Simulation summary

2H-AlN, defect pair of a vacant aluminum site and a scandium-for-aluminum substitution, charge -2, spin 1/2, about C1 symmetry, nucleus: Al with 4 N at 1.87 to 1.90 Å, 1.87 Å from the atom with the most spin, the lower in isotropic coupling's size of 2 such by DD-PBE0 on HSE06 geometries => ²⁷Al CQ 4.00 MHz, Voronoi atomic spin population ρ 0.000 electrons
alpha-Al2O3 [R-3c], defect pair of a magnesium-for-aluminum substitution and a gallium-for-aluminum substitution, charge 0, spin 1/2, about C1 symmetry, nucleus: Al with 6 O at 1.83 to 2.00 Å, 1.95 Å from the atom with the most spin by PBEsol on HSE06 geometries => ²⁷Al CQ 3.74 MHz, Voronoi atomic spin population ρ -0.003 electrons